According to PBEsol on r2SCAN geometries, a single interstitial La atom in a-Ta3N5 (electron chemical potential at midgap) (remark: not checked against measurements; a learned potential made the glass) has a ground-state charge state of 3 e. According to DFT-r2SCAN, the nearest metal to an H on metal at interstitial H (charge -1) in amorphous InGaZnO4 (remark: such values missed their lab check; a learned potential made the glass; some sites include a lasting rearrangement of the glass; most sites probably have a lower form) has a mean absolute ⁶⁷Zn quadrupolar coupling constant C_Q over 31 sites where that atom is Zn of 20.0 MHz, a 31-site minimum of the magnitude of C_Q = eQV_zz/h for Zn-67 where the atom in question is Zn of 9.5 MHz, a max abs(C_Q) of ⁶⁷Zn over 31 sites where the atom is Zn of 35.2 MHz, a standard deviation (1σ) of the magnitude of the ⁶⁷Zn quadrupolar coupling constant C_Q over 31 Zn sites of 6.7 MHz and a ⁶⁷Zn quadrupole coupling constant magnitude C_Q averaged over the 19 sites where the ⁶⁷Zn bonds to 3 O and 1 H of 21.7 MHz.